Relaxed structures from a DFT study of the etch step (*N)2Si(OH)2 + H2O(g) → (*N)Si(OH)3 + *NH (H2O breaking the Si-N back bond, with a neighbouring group of the surface as the proton's relay; once the site has reacted with 1 H2O; the site also has a dative bond to *NH2) on β-Si3N4(0001) with 6.0 OH and 6.0 NH per nm²

They can include metastable forms, forms that only their symmetry keeps from distorting, and reference structures, such as a clean host or a free molecule. Many lattices were held, and may come from another functional. Learned potentials proposed many of the starting structures, and made any amorphous part.

A slab (40 H, 60 N, 11 O and 45 Si atoms), relaxed in r2SCAN+rVV10 with the first 60 atoms held:
156
Lattice="13.1581 0 0 -6.5791 11.3953 0 0 0 25" pbc="T T F"
H 10.907 0.976 6
H 6.859 1.361 6
H 1.971 1.461 6
H 4.328 4.775 6
H 0.28 5.159 6
H 8.55 5.26 6
H -2.251 8.573 6
H 6.859 8.958 6
H 1.971 9.058 6
H 4.546 1.866 6.36
H -0.657 2.727 6.36
H 9.269 3.005 6.359
H -2.033 5.664 6.36
H 5.922 6.525 6.36
H 2.689 6.803 6.359
H 4.546 9.463 6.36
H -0.657 10.323 6.36
H -3.89 10.602 6.359
N 8.772 0 7.197
Si 10.487 0.212 7.197
Si 7.731 1.379 7.197
Si 1.52 2.207 7.197
N -0.203 2.392 7.197
N 4.609 2.426 7.197
N 8.752 2.779 7.197
N 2.193 3.798 7.197
Si 3.908 4.011 7.197
Si 1.152 5.177 7.197
Si 8.099 6.006 7.197
N -1.97 6.225 7.197
N 6.376 6.191 7.197
N 2.173 6.577 7.197
N -4.386 7.597 7.197
Si -2.672 7.809 7.197
Si 7.731 8.975 7.197
Si 1.52 9.804 7.197
N -0.203 9.989 7.197
N 4.609 10.023 7.197
N -4.406 10.375 7.197
N 4.386 0 8.649
N 10.985 1.02 8.649
N 1.97 1.372 8.649
N 6.783 1.406 8.649
Si 5.059 1.591 8.649
Si -1.152 2.42 8.649
Si 9.251 3.586 8.649
N -2.193 3.799 8.649
N 4.406 4.818 8.649
N 0.203 5.205 8.649
N 8.549 5.171 8.649
Si -1.52 5.389 8.649
Si 5.427 6.218 8.649
Si 2.672 7.384 8.649
N 4.386 7.597 8.649
N -2.173 8.617 8.649
N 1.97 8.969 8.649
N 6.782 9.003 8.649
Si 5.059 9.188 8.649
Si -1.152 10.017 8.649
Si -3.908 11.183 8.649
Si 10.504 0.191 10.103
Si 7.745 1.384 10.093
Si 1.518 2.187 10.144
N -0.217 2.401 10.105
N 4.619 2.411 10.097
N 8.761 2.787 10.094
N 2.191 3.781 10.109
Si 3.906 3.995 10.094
Si 1.16 5.17 10.093
Si 8.081 6.011 10.098
N -1.963 6.226 10.087
N 6.353 6.181 10.104
N 2.174 6.58 10.09
N 8.768 7.599 10.111
Si -2.673 7.808 10.094
Si 7.741 8.989 10.096
Si 1.506 9.803 10.098
N -0.217 9.996 10.097
N 4.622 10.002 10.104
N -4.392 10.387 10.094
N 2.205 11.392 10.127
N 6.813 1.411 11.544
Si -1.226 2.447 11.495
Si 9.222 3.622 11.548
N 0.208 5.19 11.542
N 8.536 5.189 11.542
Si -1.51 5.415 11.544
Si 2.667 7.391 11.546
N -2.182 8.609 11.539
N 1.942 8.963 11.546
N 6.802 9.011 11.548
N 11.019 0.991 11.573
N 1.903 1.341 11.622
Si 5.093 1.592 11.557
N 10.934 3.829 11.593
N 4.365 4.795 11.552
Si 5.411 6.173 11.572
N 4.383 7.575 11.643
Si 5.084 9.152 11.557
Si -1.169 10.004 11.557
Si -3.91 11.185 11.566
N 4.39 0.008 11.654
N 8.773 2.718 12.939
N 6.425 6.153 12.937
N -1.966 6.28 12.927
N 2.187 6.508 12.949
N -4.347 10.251 12.943
Si 10.485 0.18 13.026
Si 7.747 1.352 13.008
N 4.616 2.46 12.957
N -0.315 2.66 13.027
Si 3.819 3.977 12.984
Si 1.175 5.129 12.978
Si 8.115 5.988 13.031
Si -2.682 7.811 13.009
Si 7.735 8.897 13.011
Si 1.533 9.803 13.012
N -0.166 10.021 12.961
N 4.552 9.991 12.963
N 2.115 3.702 13.079
N 8.785 7.562 13.145
Si 1.43 2.006 13.217
N 2.206 11.383 13.157
H -0.445 3.62 13.353
H 4.138 1.841 13.615
H 2.983 6.408 13.581
H 4.055 9.365 13.598
H -3.587 10.175 13.62
H -0.476 10.728 13.628
H -0.906 2.13 13.684
H 9.465 2.777 13.682
H -1.881 5.777 13.804
H 5.937 6.309 13.812
H -5.541 11.236 13.769
O 0.504 0.655 13.86
H 6.032 1.984 14.177
H 1.853 7.998 14.193
H 5.993 9.525 14.164
O 6.763 1.35 14.313
O 4.257 4.889 14.291
O 0.176 5.142 14.3
O -2.225 8.674 14.323
O 2.042 8.947 14.308
H -1.297 8.955 14.252
O 6.778 8.97 14.326
O 11.064 0.957 14.355
H 8.227 4.279 14.401
O 8.586 5.173 14.364
H 11.994 0.656 14.503
O 2.509 1.773 14.569
H 2.256 0.971 15.042
H 3.684 4.721 15.062
H 0.661 4.809 15.08
H 2.295 3.179 15.626
O 2.169 4.059 16.059
H 2.216 3.908 17.008

A slab (40 H, 60 N, 11 O and 45 Si atoms), relaxed in r2SCAN+rVV10 with the first 60 atoms held:
156
Lattice="13.1581 0 0 -6.5791 11.3953 0 0 0 25" pbc="T T F"
H 10.907 0.976 6
H 6.859 1.361 6
H 1.971 1.461 6
H 4.328 4.775 6
H 0.28 5.159 6
H 8.55 5.26 6
H -2.251 8.573 6
H 6.859 8.958 6
H 1.971 9.058 6
H 4.546 1.866 6.36
H -0.657 2.727 6.36
H 9.269 3.005 6.359
H -2.033 5.664 6.36
H 5.922 6.525 6.36
H 2.689 6.803 6.359
H 4.546 9.463 6.36
H -0.657 10.323 6.36
H -3.89 10.602 6.359
N 8.772 0 7.197
Si 10.487 0.212 7.197
Si 7.731 1.379 7.197
Si 1.52 2.207 7.197
N -0.203 2.392 7.197
N 4.609 2.426 7.197
N 8.752 2.779 7.197
N 2.193 3.798 7.197
Si 3.908 4.011 7.197
Si 1.152 5.177 7.197
Si 8.099 6.006 7.197
N -1.97 6.225 7.197
N 6.376 6.191 7.197
N 2.173 6.577 7.197
N -4.386 7.597 7.197
Si -2.672 7.809 7.197
Si 7.731 8.975 7.197
Si 1.52 9.804 7.197
N -0.203 9.989 7.197
N 4.609 10.023 7.197
N -4.406 10.375 7.197
N 4.386 0 8.649
N 10.985 1.02 8.649
N 1.97 1.372 8.649
N 6.783 1.406 8.649
Si 5.059 1.591 8.649
Si -1.152 2.42 8.649
Si 9.251 3.586 8.649
N -2.193 3.799 8.649
N 4.406 4.818 8.649
N 0.203 5.205 8.649
N 8.549 5.171 8.649
Si -1.52 5.389 8.649
Si 5.427 6.218 8.649
Si 2.672 7.384 8.649
N 4.386 7.597 8.649
N -2.173 8.617 8.649
N 1.97 8.969 8.649
N 6.782 9.003 8.649
Si 5.059 9.188 8.649
Si -1.152 10.017 8.649
Si -3.908 11.183 8.649
N 8.77 0.016 10.131
Si 10.496 0.213 10.114
Si 7.731 1.404 10.104
Si 1.507 2.207 10.091
N -0.22 2.411 10.115
N 4.602 2.414 10.096
N 8.764 2.798 10.102
N 2.182 3.801 10.141
Si 3.898 4 10.105
Si 1.154 5.194 10.108
Si 8.081 5.993 10.102
N -1.964 6.209 10.096
N 6.35 6.163 10.109
N 2.179 6.596 10.095
N 8.766 7.577 10.12
Si -2.674 7.793 10.093
Si 7.744 8.968 10.092
Si 1.509 9.82 10.092
N -0.215 9.992 10.094
N 4.615 10.017 10.098
N -4.337 10.313 10.067
N 1.953 1.267 11.432
N 8.559 5.188 11.55
Si 2.68 7.434 11.533
N -2.163 8.588 11.548
N 1.944 8.993 11.543
N 6.806 9.04 11.546
Si -3.876 11.142 11.519
N 10.991 1.005 11.585
N 6.78 1.462 11.556
Si 5.05 1.596 11.565
Si -1.134 2.409 11.598
Si 9.258 3.61 11.56
N 4.34 4.799 11.584
N 0.216 5.252 11.569
Si -1.512 5.383 11.557
Si 5.397 6.185 11.571
N 4.393 7.6 11.626
Si 5.086 9.183 11.554
Si -1.153 9.992 11.555
N -2.173 11.384 11.644
N -2.178 3.793 11.651
H 1.181 1.303 12.101
N 6.42 6.183 12.924
N 2.217 6.589 12.946
Si 10.448 0.197 13.031
Si 7.715 1.386 13.018
N -0.168 2.255 13.026
N 4.453 2.424 12.964
N 8.758 2.746 12.964
Si 3.796 4.007 13.034
Si 8.101 6.03 13.006
N -2.053 6.232 12.958
Si -2.703 7.821 13.012
Si 7.715 8.97 13.029
Si 1.531 9.821 13.016
N -0.172 10.01 12.97
N 4.543 10.026 12.952
N -4.402 10.355 12.965
Si 1.112 5.296 13.056
N -4.396 7.613 13.146
N 8.744 0.017 13.15
N 2.086 3.904 13.375
H 3.861 1.789 13.509
H -2.518 5.587 13.6
H 3.005 6.486 13.581
H 4.13 9.392 13.635
H -3.631 10.245 13.627
H -0.479 10.736 13.621
H -0.79 1.72 13.656
H 9.48 2.814 13.681
H 5.946 6.352 13.804
H 1.932 0.494 13.997
Si 1.155 2.634 14.05
H -0.684 5.962 14.078
H 5.926 1.943 14.157
H 1.871 8.045 14.234
H -1.305 8.996 14.217
O 6.708 1.373 14.303
H 8.322 4.276 14.268
O 4.396 4.898 14.3
O 8.589 5.207 14.34
O 0.122 5.462 14.331
O -2.219 8.675 14.316
O 2.049 8.997 14.327
O 6.765 8.99 14.348
H 6.053 9.645 14.282
O 11.053 0.86 14.401
O 2.112 1.359 14.428
H 10.705 1.655 14.844
H 3.919 4.749 15.122
O 10.846 3.438 15.201
H -1.35 3.522 15.364
O 0.477 3.013 15.516
H 10.408 4.152 15.677
H 0.732 2.385 16.2

A slab (40 H, 60 N, 11 O and 45 Si atoms), relaxed in r2SCAN+rVV10 with the first 60 atoms held:
156
Lattice="13.1581 0 0 -6.5791 11.3953 0 0 0 25" pbc="T T F"
H 10.907 0.976 6
H 6.859 1.361 6
H 1.971 1.461 6
H 4.328 4.775 6
H 0.28 5.159 6
H 8.55 5.26 6
H -2.251 8.573 6
H 6.859 8.958 6
H 1.971 9.058 6
H 4.546 1.866 6.36
H -0.657 2.727 6.36
H 9.269 3.005 6.359
H -2.033 5.664 6.36
H 5.922 6.525 6.36
H 2.689 6.803 6.359
H 4.546 9.463 6.36
H -0.657 10.323 6.36
H -3.89 10.602 6.359
N 8.772 0 7.197
Si 10.487 0.212 7.197
Si 7.731 1.379 7.197
Si 1.52 2.207 7.197
N -0.203 2.392 7.197
N 4.609 2.426 7.197
N 8.752 2.779 7.197
N 2.193 3.798 7.197
Si 3.908 4.011 7.197
Si 1.152 5.177 7.197
Si 8.099 6.006 7.197
N -1.97 6.225 7.197
N 6.376 6.191 7.197
N 2.173 6.577 7.197
N -4.386 7.597 7.197
Si -2.672 7.809 7.197
Si 7.731 8.975 7.197
Si 1.52 9.804 7.197
N -0.203 9.989 7.197
N 4.609 10.023 7.197
N -4.406 10.375 7.197
N 4.386 0 8.649
N 10.985 1.02 8.649
N 1.97 1.372 8.649
N 6.783 1.406 8.649
Si 5.059 1.591 8.649
Si -1.152 2.42 8.649
Si 9.251 3.586 8.649
N -2.193 3.799 8.649
N 4.406 4.818 8.649
N 0.203 5.205 8.649
N 8.549 5.171 8.649
Si -1.52 5.389 8.649
Si 5.427 6.218 8.649
Si 2.672 7.384 8.649
N 4.386 7.597 8.649
N -2.173 8.617 8.649
N 1.97 8.969 8.649
N 6.782 9.003 8.649
Si 5.059 9.188 8.649
Si -1.152 10.017 8.649
Si -3.908 11.183 8.649
N 8.766 0.004 10.109
Si 10.485 0.199 10.093
Si 7.737 1.396 10.097
Si 1.5 2.212 10.096
N -0.225 2.402 10.1
N 4.627 2.42 10.091
N 8.767 2.794 10.101
Si 3.915 3.997 10.106
Si 1.161 5.19 10.115
Si 8.086 6.002 10.098
N -1.943 6.206 10.109
N 6.358 6.185 10.099
N 2.184 6.593 10.098
N -4.381 7.588 10.119
Si -2.659 7.792 10.1
Si 7.745 8.98 10.095
Si 1.502 9.813 10.091
N -0.221 9.989 10.098
N 4.615 10.011 10.095
N -4.383 10.37 10.093
N 2.195 3.801 10.169
N 10.975 0.993 11.54
N 2.01 1.338 11.458
N 6.791 1.439 11.544
Si 5.068 1.579 11.547
N 8.527 5.173 11.548
Si 2.678 7.429 11.541
N 1.945 8.985 11.54
N 6.807 9.02 11.546
Si -1.172 2.392 11.566
Si 9.249 3.601 11.567
N 4.395 4.81 11.569
N 0.248 5.21 11.597
Si -1.487 5.378 11.574
Si 5.413 6.222 11.556
N 4.396 7.616 11.645
N -2.157 8.586 11.551
Si 5.09 9.204 11.561
Si -1.156 9.993 11.566
Si -3.896 11.175 11.557
N -2.185 3.798 11.669
N -2.176 11.381 11.663
H 2.183 1.95 12.251
N 4.502 2.435 12.928
N 2.222 6.561 12.944
Si 10.45 0.231 13.019
Si 7.716 1.363 13.011
N -0.285 2.319 13.012
N 8.748 2.737 12.973
Si 8.127 6.026 13.008
N -2.023 6.243 12.972
N 6.422 6.244 12.956
Si -2.692 7.834 13.023
Si 7.738 8.977 13.018
Si 1.536 9.815 13.012
N -0.167 9.996 12.975
N 4.566 10.056 12.963
N -4.424 10.353 12.958
N 8.751 0.002 13.127
H 0.487 1.682 13.138
Si 3.931 4.044 13.054
Si 1.176 5.218 13.082
N -4.385 7.606 13.142
H 4.006 1.809 13.566
H 9.522 2.614 13.631
N 2.254 3.938 13.56
H -2.515 5.621 13.617
H 2.996 6.507 13.604
H 6.135 6.987 13.599
H 4.129 9.429 13.64
H -0.472 10.717 13.631
H -0.269 3.075 13.68
H -3.791 10.455 13.746
H 5.502 5.21 14.074
H -0.646 5.914 14.072
H 11.713 1.54 14.204
H 5.97 1.944 14.209
H 8.463 4.23 14.213
H -1.299 8.989 14.248
O 10.849 1.094 14.339
O 6.714 1.324 14.301
O 4.619 4.845 14.314
O 8.633 5.184 14.311
O 0.135 5.37 14.332
H 1.858 8.052 14.276
O -2.214 8.672 14.336
O 6.754 8.912 14.322
O 2.072 8.997 14.32
H 6.058 9.589 14.285
O 2.487 1.595 14.821
Si 2.052 3.162 15.117
H 2.412 0.998 15.572
O 0.532 3.061 15.677
H 0.129 3.915 15.874
H 3.751 4.323 15.918
O 2.971 3.856 16.254

A slab (40 H, 60 N, 11 O and 45 Si atoms), relaxed in r2SCAN+rVV10 with the first 60 atoms held:
156
Lattice="13.1581 0 0 -6.5791 11.3953 0 0 0 25" pbc="T T F"
H 10.907 0.976 6
H 6.859 1.361 6
H 1.971 1.461 6
H 4.328 4.775 6
H 0.28 5.159 6
H 8.55 5.26 6
H -2.251 8.573 6
H 6.859 8.958 6
H 1.971 9.058 6
H 4.546 1.866 6.36
H -0.657 2.727 6.36
H 9.269 3.005 6.359
H -2.033 5.664 6.36
H 5.922 6.525 6.36
H 2.689 6.803 6.359
H 4.546 9.463 6.36
H -0.657 10.323 6.36
H -3.89 10.602 6.359
N 8.772 0 7.197
Si 10.487 0.212 7.197
Si 7.731 1.379 7.197
Si 1.52 2.207 7.197
N -0.203 2.392 7.197
N 4.609 2.426 7.197
N 8.752 2.779 7.197
N 2.193 3.798 7.197
Si 3.908 4.011 7.197
Si 1.152 5.177 7.197
Si 8.099 6.006 7.197
N -1.97 6.225 7.197
N 6.376 6.191 7.197
N 2.173 6.577 7.197
N -4.386 7.597 7.197
Si -2.672 7.809 7.197
Si 7.731 8.975 7.197
Si 1.52 9.804 7.197
N -0.203 9.989 7.197
N 4.609 10.023 7.197
N -4.406 10.375 7.197
N 4.386 0 8.649
N 10.985 1.02 8.649
N 1.97 1.372 8.649
N 6.783 1.406 8.649
Si 5.059 1.591 8.649
Si -1.152 2.42 8.649
Si 9.251 3.586 8.649
N -2.193 3.799 8.649
N 4.406 4.818 8.649
N 0.203 5.205 8.649
N 8.549 5.171 8.649
Si -1.52 5.389 8.649
Si 5.427 6.218 8.649
Si 2.672 7.384 8.649
N 4.386 7.597 8.649
N -2.173 8.617 8.649
N 1.97 8.969 8.649
N 6.782 9.003 8.649
Si 5.059 9.188 8.649
Si -1.152 10.017 8.649
Si -3.908 11.183 8.649
N 8.764 0.001 10.109
Si 10.484 0.192 10.091
Si 7.74 1.396 10.097
Si 1.501 2.211 10.092
N -0.224 2.392 10.098
N 4.628 2.422 10.097
N 8.765 2.796 10.1
Si 3.914 4.002 10.109
Si 1.16 5.189 10.113
Si 8.09 6.008 10.095
N -1.936 6.211 10.108
N 6.36 6.183 10.096
N 2.179 6.591 10.097
N -4.38 7.595 10.115
Si -2.659 7.795 10.101
Si 7.742 8.983 10.1
Si 1.502 9.81 10.093
N -0.22 9.994 10.097
N 4.615 10.006 10.097
N -4.385 10.376 10.097
N 2.193 3.798 10.167
N 10.966 0.99 11.535
N 2.02 1.345 11.465
N 6.799 1.439 11.548
Si -1.191 2.39 11.548
N 8.568 5.195 11.536
Si 2.677 7.421 11.542
N 1.94 8.979 11.543
Si 5.082 1.59 11.554
Si 9.246 3.612 11.563
N 4.378 4.818 11.571
N 0.246 5.2 11.596
Si -1.49 5.378 11.572
Si 5.424 6.219 11.561
N 4.39 7.608 11.638
N -2.151 8.593 11.551
N 6.808 9.033 11.552
Si 5.09 9.193 11.565
Si -1.151 10 11.567
Si -3.888 11.171 11.56
N -2.188 3.798 11.662
N -2.171 11.391 11.673
H 2.354 1.99 12.177
H 0.61 1.828 12.902
N 4.52 2.452 12.945
N 6.46 6.234 12.897
N 2.218 6.545 12.949
Si 10.456 0.227 13.019
Si 7.728 1.368 13.014
N -0.284 2.291 12.989
N 8.753 2.743 12.967
Si 8.131 6.037 12.998
N -2.007 6.241 12.98
Si -2.677 7.835 13.024
Si 7.728 8.965 13.033
Si 1.541 9.816 13.014
N -0.162 10.008 12.976
N 4.565 10.052 12.961
N -4.421 10.363 12.979
N 8.757 0.003 13.136
Si 3.944 4.067 13.062
Si 1.176 5.199 13.076
N -4.366 7.616 13.14
N 2.242 3.9 13.541
H 4.047 1.807 13.581
H 9.523 2.642 13.633
H -0.251 3.095 13.597
H -2.533 5.625 13.606
H 3.004 6.485 13.596
H 4.148 9.425 13.65
H -0.465 10.734 13.628
H -3.695 10.331 13.696
H 5.986 6.401 13.778
H -0.664 5.866 14.067
H 11.759 1.505 14.178
H 6 1.973 14.217
H 8.432 4.261 14.239
H -1.283 9.009 14.231
O 10.877 1.094 14.329
O 6.728 1.335 14.307
O 4.595 4.96 14.275
O 8.651 5.207 14.307
O 0.124 5.325 14.329
H 1.867 8.039 14.251
O -2.195 8.683 14.329
O 2.066 8.986 14.32
H 6.072 9.619 14.303
H 1.789 0.715 14.356
O 6.781 8.96 14.356
O 2.387 1.371 14.74
Si 2.033 2.947 14.984
H 4.281 4.645 15.142
H 0.184 3.961 15.582
O 0.58 3.077 15.676
O 3.245 3.443 15.987
H 3.39 2.925 16.784

A slab (40 H, 60 N, 11 O and 45 Si atoms), relaxed in r2SCAN+rVV10 with the first 60 atoms held:
156
Lattice="13.1581 0 0 -6.5791 11.3953 0 0 0 25" pbc="T T F"
H 10.907 0.976 6
H 6.859 1.361 6
H 1.971 1.461 6
H 4.328 4.775 6
H 0.28 5.159 6
H 8.55 5.26 6
H -2.251 8.573 6
H 6.859 8.958 6
H 1.971 9.058 6
H 4.546 1.866 6.36
H -0.657 2.727 6.36
H 9.269 3.005 6.359
H -2.033 5.664 6.36
H 5.922 6.525 6.36
H 2.689 6.803 6.359
H 4.546 9.463 6.36
H -0.657 10.323 6.36
H -3.89 10.602 6.359
N 8.772 0 7.197
Si 10.487 0.212 7.197
Si 7.731 1.379 7.197
Si 1.52 2.207 7.197
N -0.203 2.392 7.197
N 4.609 2.426 7.197
N 8.752 2.779 7.197
N 2.193 3.798 7.197
Si 3.908 4.011 7.197
Si 1.152 5.177 7.197
Si 8.099 6.006 7.197
N -1.97 6.225 7.197
N 6.376 6.191 7.197
N 2.173 6.577 7.197
N -4.386 7.597 7.197
Si -2.672 7.809 7.197
Si 7.731 8.975 7.197
Si 1.52 9.804 7.197
N -0.203 9.989 7.197
N 4.609 10.023 7.197
N -4.406 10.375 7.197
N 4.386 0 8.649
N 10.985 1.02 8.649
N 1.97 1.372 8.649
N 6.783 1.406 8.649
Si 5.059 1.591 8.649
Si -1.152 2.42 8.649
Si 9.251 3.586 8.649
N -2.193 3.799 8.649
N 4.406 4.818 8.649
N 0.203 5.205 8.649
N 8.549 5.171 8.649
Si -1.52 5.389 8.649
Si 5.427 6.218 8.649
Si 2.672 7.384 8.649
N 4.386 7.597 8.649
N -2.173 8.617 8.649
N 1.97 8.969 8.649
N 6.782 9.003 8.649
Si 5.059 9.188 8.649
Si -1.152 10.017 8.649
Si -3.908 11.183 8.649
N 8.766 0.004 10.117
Si 10.485 0.201 10.095
Si 7.735 1.395 10.096
Si 1.501 2.212 10.098
N -0.224 2.4 10.096
N 4.629 2.42 10.093
N 8.765 2.792 10.098
Si 3.915 3.997 10.109
Si 1.159 5.191 10.116
Si 8.085 6.003 10.097
N -1.946 6.205 10.108
N 6.357 6.186 10.098
N 2.185 6.593 10.096
N -4.381 7.587 10.121
Si -2.659 7.79 10.1
Si 7.747 8.98 10.093
Si 1.503 9.811 10.092
N -0.22 9.988 10.098
N 4.617 10.013 10.097
N -4.378 10.366 10.091
N 2.195 3.803 10.168
N 10.973 1 11.549
N 2.011 1.335 11.452
N 6.791 1.437 11.546
N 8.524 5.171 11.547
Si 2.673 7.418 11.544
N 1.947 8.982 11.541
N 6.807 9.018 11.545
Si 5.064 1.579 11.551
Si -1.156 2.401 11.568
Si 9.253 3.604 11.558
N 4.402 4.805 11.573
N 0.245 5.218 11.592
Si -1.485 5.376 11.573
Si 5.413 6.219 11.556
N 4.393 7.612 11.647
N -2.154 8.583 11.551
Si 5.092 9.196 11.556
Si -1.157 9.991 11.565
Si -3.897 11.175 11.555
N -2.187 3.797 11.662
N -2.175 11.378 11.662
H 2.069 1.917 12.282
N -0.173 2.414 12.945
N 4.51 2.427 12.943
N 2.213 6.546 12.94
Si 10.459 0.223 13.001
Si 7.717 1.362 13.007
N 8.756 2.732 12.965
Si 8.128 6.025 13.006
N -2.024 6.24 12.971
N 6.426 6.25 12.952
Si -2.689 7.83 13.023
Si 7.741 8.972 13.016
Si 1.535 9.809 13.01
N -0.165 9.997 12.974
N 4.567 10.048 12.965
N -4.419 10.344 12.951
H 0.355 1.573 13.144
Si 3.941 4.042 13.066
Si 1.166 5.186 13.083
N -4.383 7.603 13.147
N 2.179 11.394 13.144
H 3.978 1.8 13.55
H 9.539 2.636 13.612
N 2.274 3.944 13.568
H -2.508 5.616 13.62
H 2.989 6.481 13.597
H 6.136 6.988 13.598
H 4.1 9.414 13.616
H -0.474 10.715 13.632
H -3.791 10.455 13.741
H -0.643 2.676 13.803
H 5.523 5.208 14.076
H -0.639 5.928 14.077
H 5.965 1.928 14.198
H 8.445 4.222 14.198
H 6.04 9.578 14.24
O 10.934 1.108 14.308
O 6.729 1.332 14.307
O 4.642 4.843 14.319
O 8.623 5.174 14.309
O 0.142 5.391 14.344
H 1.879 8.038 14.255
O -2.21 8.667 14.337
O 6.75 8.918 14.316
H -1.294 8.979 14.252
O 2.076 8.988 14.317
O 2.352 1.508 14.711
H 10.516 0.844 15.135
Si 2.029 3.09 15.073
H 2.268 0.894 15.448
O 0.53 3.112 15.688
H 0.132 3.995 15.655
H 3.816 4.144 15.869
O 3.07 3.621 16.2

A slab (40 H, 60 N, 11 O and 45 Si atoms), relaxed in r2SCAN+rVV10 with the first 60 atoms held:
156
Lattice="13.1581 0 0 -6.5791 11.3953 0 0 0 25" pbc="T T F"
H 10.907 0.976 6
H 6.859 1.361 6
H 1.971 1.461 6
H 4.328 4.775 6
H 0.28 5.159 6
H 8.55 5.26 6
H -2.251 8.573 6
H 6.859 8.958 6
H 1.971 9.058 6
H 4.546 1.866 6.36
H -0.657 2.727 6.36
H 9.269 3.005 6.359
H -2.033 5.664 6.36
H 5.922 6.525 6.36
H 2.689 6.803 6.359
H 4.546 9.463 6.36
H -0.657 10.323 6.36
H -3.89 10.602 6.359
N 8.772 0 7.197
Si 10.487 0.212 7.197
Si 7.731 1.379 7.197
Si 1.52 2.207 7.197
N -0.203 2.392 7.197
N 4.609 2.426 7.197
N 8.752 2.779 7.197
N 2.193 3.798 7.197
Si 3.908 4.011 7.197
Si 1.152 5.177 7.197
Si 8.099 6.006 7.197
N -1.97 6.225 7.197
N 6.376 6.191 7.197
N 2.173 6.577 7.197
N -4.386 7.597 7.197
Si -2.672 7.809 7.197
Si 7.731 8.975 7.197
Si 1.52 9.804 7.197
N -0.203 9.989 7.197
N 4.609 10.023 7.197
N -4.406 10.375 7.197
N 4.386 0 8.649
N 10.985 1.02 8.649
N 1.97 1.372 8.649
N 6.783 1.406 8.649
Si 5.059 1.591 8.649
Si -1.152 2.42 8.649
Si 9.251 3.586 8.649
N -2.193 3.799 8.649
N 4.406 4.818 8.649
N 0.203 5.205 8.649
N 8.549 5.171 8.649
Si -1.52 5.389 8.649
Si 5.427 6.218 8.649
Si 2.672 7.384 8.649
N 4.386 7.597 8.649
N -2.173 8.617 8.649
N 1.97 8.969 8.649
N 6.782 9.003 8.649
Si 5.059 9.188 8.649
Si -1.152 10.017 8.649
Si -3.908 11.183 8.649
N 8.791 0.003 10.134
Si 10.513 0.203 10.114
Si 7.747 1.388 10.095
Si 1.508 2.205 10.091
N -0.216 2.405 10.107
N 4.635 2.416 10.095
N 8.764 2.79 10.097
N 2.194 3.789 10.141
Si 3.915 3.995 10.108
Si 1.159 5.178 10.107
Si 8.072 6 10.102
N -1.956 6.229 10.089
N 6.344 6.169 10.108
N 2.176 6.585 10.093
N 8.764 7.587 10.112
Si -2.676 7.807 10.093
Si 7.741 8.98 10.094
Si 1.515 9.806 10.099
N -0.211 9.992 10.096
N 4.622 10.007 10.102
N -4.389 10.373 10.093
N 1.993 1.327 11.467
N 6.818 1.419 11.55
Si -1.171 2.45 11.548
Si -1.504 5.415 11.548
N -2.204 8.629 11.533
N 1.955 8.965 11.546
N 6.803 9.024 11.545
N 11.048 0.993 11.592
Si 5.097 1.591 11.557
Si 9.238 3.619 11.553
N -2.209 3.826 11.585
N 4.353 4.786 11.582
N 0.222 5.188 11.568
N 8.51 5.176 11.554
Si 5.398 6.171 11.578
Si 2.673 7.39 11.55
N 4.39 7.581 11.646
Si 5.086 9.161 11.551
Si -1.154 9.997 11.56
Si -3.88 11.169 11.551
N -2.166 11.392 11.667
H 2.355 1.999 12.139
N 4.567 2.45 12.935
N -2.007 6.29 12.908
N 2.213 6.497 12.944
Si 10.496 0.178 13.038
Si 7.752 1.353 13.012
N 8.783 2.722 12.953
Si 1.15 5.164 13.045
Si 8.125 6.014 13.03
N 6.412 6.205 12.969
Si -2.695 7.829 13.003
Si 7.731 8.954 13.013
Si 1.549 9.802 13.014
N -0.15 10.001 12.963
N 4.565 9.992 12.963
N -4.41 10.347 12.977
N -0.366 2.698 13.14
Si 3.821 3.984 13.065
N 8.767 7.604 13.135
N 2.215 11.386 13.153
N 2.104 3.738 13.342
H -0.635 3.656 13.374
H 4.127 1.841 13.636
H 2.979 6.427 13.615
H 6.097 6.905 13.642
H 4.076 9.364 13.604
H -0.47 10.699 13.635
H -1.016 2.174 13.743
H 9.498 2.743 13.676
H -3.659 10.278 13.665
H -1.764 5.86 13.794
H 1.127 0.124 13.97
H 6.03 1.958 14.23
H 5.267 5.162 14.218
H 5.995 9.533 14.21
O 6.768 1.329 14.316
Si 1.328 2.389 14.286
H 8.319 4.271 14.345
O 4.346 4.871 14.337
O 0.116 5.348 14.304
H 1.847 8.021 14.261
O -2.238 8.682 14.319
H -1.303 8.938 14.275
O 6.75 8.928 14.318
O 2.074 8.964 14.315
O 0.618 0.835 14.419
O 11.055 0.923 14.389
O 8.594 5.198 14.359
H 11.993 0.677 14.589
O 2.831 1.808 14.833
H 0.281 4.735 15.053
H 2.721 1.032 15.39
O 0.635 3.171 15.591
H 0.346 2.605 16.31
